In3GaO6 (R3), +4.5% shear strain between [11-20] and [0001] by CHGNet 0.3.0 (machine-learned potential) → energy relative to the unstrained structure 3.472 meV/atom, shear stress τ 2.023 GPa